Computed values

diffusion Monte Carlo on cohesion (with LDA's fixed nodes, against r2SCAN) gives Al2SbP (I-42d, no. 122) a change in cohesive energy on going from DFT to diffusion QMC of 0.01 eV per atom.
diffusion Monte Carlo on cohesion (with LDA's fixed nodes, against r2SCAN) predicts that Al2CS (I-42d, no. 122) has a change in cohesive energy on going from DFT to diffusion QMC of -0.01 eV per atom.
diffusion Monte Carlo on cohesion (with LDA's fixed nodes, against r2SCAN+rVV10) gives Y3NTe3 (P21/c) a change in cohesive energy on going from DFT to diffusion QMC of 0.01 eV per atom.
diffusion Monte Carlo on cohesion (with LDA's fixed nodes, against r2SCAN) gives rhombohedral YOF a change in cohesive energy on going from DFT to diffusion QMC of 0.09 eV per atom.
diffusion Monte Carlo on cohesion (with LDA's fixed nodes, against r2SCAN) gives Ca3BN3 (P4/mmm) a change in cohesive energy on going from DFT to diffusion QMC of -0.21 eV per atom.
diffusion Monte Carlo on cohesion (with LDA's fixed nodes, against r2SCAN) predicts that SrSeO3 (P21/m) has a change in cohesive energy on going from DFT to diffusion QMC of -0.08 eV per atom.
diffusion Monte Carlo on cohesion (with LDA's fixed nodes, against r2SCAN) predicts that Si3As4 (P-43m) has a change in cohesive energy on going from DFT to diffusion QMC of -0.03 eV per atom.
diffusion Monte Carlo on cohesion (with LDA's fixed nodes, against r2SCAN) predicts that rock-salt SrO has a change in cohesive energy on going from DFT to diffusion QMC of -0.13 eV per atom.
diffusion Monte Carlo on cohesion (with LDA's fixed nodes, against r2SCAN+rVV10) gives Na6OTe2 (P-3m1, no. 164) a change in cohesive energy on going from DFT to diffusion QMC of -0.06 eV per atom.
diffusion Monte Carlo on cohesion (with LDA's fixed nodes, against r2SCAN) gives Rb2Sr(SeO4)2 (R-3m) a change in cohesive energy on going from DFT to diffusion QMC of -0.02 eV per atom.
diffusion Monte Carlo on cohesion (with LDA's fixed nodes, against r2SCAN) predicts that CsBaI3 (cesium barium iodide) (Pnma, no. 62) has a change in cohesive energy on going from DFT to diffusion QMC of 0.14 eV per atom.
diffusion Monte Carlo on cohesion (with LDA's fixed nodes, against r2SCAN) gives SrS2 (strontium sulfide) (I4/mcm, no. 140) a change in cohesive energy on going from DFT to diffusion QMC of -0.05 eV per atom.
diffusion Monte Carlo on cohesion (with LDA's fixed nodes, against r2SCAN) gives NaSr4B3N6 (Im-3m) a change in cohesive energy on going from DFT to diffusion QMC of -0.04 eV per atom.
diffusion Monte Carlo on cohesion (with LDA's fixed nodes, against r2SCAN) gives Mg4Te3Se (Pmn21, no. 31) a change in cohesive energy on going from DFT to diffusion QMC of 0.04 eV per atom.
diffusion Monte Carlo on cohesion (with LDA's fixed nodes, against r2SCAN) predicts that Sr4As2O (I4/mmm, no. 139) has a change in cohesive energy on going from DFT to diffusion QMC of -0.09 eV per atom.
diffusion Monte Carlo on cohesion (with LDA's fixed nodes, against r2SCAN) predicts that Cs2MgH4 (cesium magnesium hydride) (I4/mmm, no. 139) has a change in cohesive energy on going from DFT to diffusion QMC of 0.03 eV per atom.
diffusion Monte Carlo on cohesion (with LDA's fixed nodes, against r2SCAN) predicts that Ca8As5Br (I-4) has a change in cohesive energy on going from DFT to diffusion QMC of -0.19 eV per atom.
diffusion Monte Carlo on cohesion (with LDA's fixed nodes, against r2SCAN) predicts that Mg3Al2Se6 (magnesium aluminum selenide) (R3, no. 146) has a change in cohesive energy on going from DFT to diffusion QMC of 0.03 eV per atom.
diffusion Monte Carlo on cohesion (with LDA's fixed nodes, against r2SCAN) gives MgBe2N2 (magnesium beryllium nitride) (P-3m1, no. 164) a change in cohesive energy on going from DFT to diffusion QMC of -0.20 eV per atom.
diffusion Monte Carlo on cohesion (with LDA's fixed nodes, against r2SCAN) predicts that As2S5 (Fdd2, no. 43) has a change in cohesive energy on going from DFT to diffusion QMC of -0.06 eV per atom.
diffusion Monte Carlo on cohesion (with LDA's fixed nodes, against r2SCAN) predicts that BaCaMgP2 (barium calcium magnesium phosphide) (Cmc21, no. 36) has a change in cohesive energy on going from DFT to diffusion QMC of -0.16 eV per atom.
diffusion Monte Carlo on cohesion (with LDA's fixed nodes, against r2SCAN) gives BaBe2N2 (barium beryllium nitride) (I4/mcm, no. 140) a change in cohesive energy on going from DFT to diffusion QMC of -0.22 eV per atom.
diffusion Monte Carlo on cohesion (with LDA's fixed nodes, against r2SCAN) predicts that Rb2NaScF6 (rubidium sodium scandium fluoride) (Fm-3m, no. 225) has a change in cohesive energy on going from DFT to diffusion QMC of 0.01 eV per atom.
diffusion Monte Carlo on cohesion (with LDA's fixed nodes, against r2SCAN) gives Sr-åkermanite (Sr2MgSi2O7) (P-421m) a change in cohesive energy on going from DFT to diffusion QMC of -0.02 eV per atom.
diffusion Monte Carlo on cohesion (with LDA's fixed nodes, against r2SCAN+rVV10) predicts that SiSe (Cmc21, no. 36) has a change in cohesive energy on going from DFT to diffusion QMC of -0.14 eV per atom.
diffusion Monte Carlo on cohesion (with LDA's fixed nodes, against r2SCAN) predicts that Ca2SCl2 (P-3m1) has a change in cohesive energy on going from DFT to diffusion QMC of -0.07 eV per atom.
diffusion Monte Carlo on cohesion (with LDA's fixed nodes, against r2SCAN) gives SrCa4P3O12F (P63, no. 173) a change in cohesive energy on going from DFT to diffusion QMC of -0.07 eV per atom.
diffusion Monte Carlo on cohesion (with LDA's fixed nodes, against r2SCAN) gives rock-salt BaTe a change in cohesive energy on going from DFT to diffusion QMC of 0.07 eV per atom.
diffusion Monte Carlo on cohesion (with LDA's fixed nodes, against r2SCAN+rVV10) predicts that gamma-BaAlF5 (P21) has a change in cohesive energy on going from DFT to diffusion QMC of -0.04 eV per atom.
diffusion Monte Carlo on cohesion (with LDA's fixed nodes, against r2SCAN) predicts that ScAl7N8 (Cm) has a change in cohesive energy on going from DFT to diffusion QMC of 0.03 eV per atom.
diffusion Monte Carlo on cohesion (with LDA's fixed nodes, against r2SCAN) gives K2MgF4 (potassium magnesium fluoride) (I4/mmm, no. 139) a change in cohesive energy on going from DFT to diffusion QMC of -0.04 eV per atom.
diffusion Monte Carlo on cohesion (with LDA's fixed nodes, against r2SCAN+rVV10) gives Ca2H3I (P-3m1) a change in cohesive energy on going from DFT to diffusion QMC of -0.15 eV per atom.